First-principles data

* Si vacancy with added H near the interface of SiO2 on Si(001) (model 3), 3.4 Å into the Si from interface 1: r2SCAN (remark: one site in one model; includes a wider rearrangement of the stack; not checked against measurements) energy gained on trapping H from an interstitial site 8.3 Å deep in the Si with EF at the bottom of the Si conduction band 2.19 eV